Calculations on La/K co-doped perovskite BaTiO3 (1 La_Ba + 1 K_Ba per 8 f.u.) (lowest-energy configuration found, zero stress, space group Cm, pseudocubic axes with a ≤ b ≤ c) with DFT (LDA) (remark: not checked against measurements; the cell is polar, so this may be a frozen ferroelectric's response; includes local shifts around the defects) yield a P_ionic from formal oxidation states of 15.1 μC/cm².
With r2SCAN on r2SCAN+rVV10 geometries, we obtain for the reaction Ge-Ge + HCl → Ge-Cl + H-Ge of one molecule with one Ge-Ge bond in GeSe glass (arithmetic mean across 3 typical bonds) (remark: barely checked against measurements; a learned potential made the glass; probably about 0.2 eV too low, to judge by coupled cluster on molecules; many such bonds gave no path; at some sites a higher saddle may lie on the way) an E(TS) − E(free molecule) − E(empty glass) of 2.00 eV and an activation barrier ΔE‡ referenced to the molecule's most stable precursor state at the bond of 1.48 eV.